Calculations on AsCsFe₂Si in I4mm, #107 (alternating spin-up and spin-down (100) planes) with optB88-vdW (remark: doubtful: it includes the strain energy of another functional's geometry) yield a total energy with respect to the ferromagnetically initialised solution of 17.04 meV per Fe atom. Calculations on CuHg3 in I4/mmm with LDA (remark: doubtful: it includes the strain energy of another functional's geometry) yield an energy difference ΔE with respect to the Pm-3m phase of -3.59 meV per atom. Calculations on Ag₄B₂Cr₃Ru in P4/mbm, #127 with PBE yield a lattice parameter a of 9.310 Å and a cell length c of 3.412 Å. With PBE, we obtain for AgO₆ScTi₂ in I-42m, #121 (remark: doubtful) a conduction-band effective mass of 1.48 m_0.